Si(111) whose top-layer Si atoms each carry one H, etch step (*Si)SiF3 + HF(g) → *SiH + SiF4(g) (HF breaking the last Si-Si back bond), 1.15 nm² surface cell
functional: transition-state theory on r²SCAN+rVV10
remark: this method missed its lab check on barriers
log10(rate/s⁻¹) per free site, from the gas at 1 Torr and 25 °C: -16.1
log10(rate/s⁻¹) per free site, from the gas at 1 Torr and 250 °C: -8.1
log10(rate/s⁻¹) per free site, from the gas at 1 Torr and 600 °C: -3.8
log10(k/s⁻¹) from the adsorbed state at 25 °C: -10.2
log10(k/s⁻¹) from the adsorbed state at 250 °C: -1.0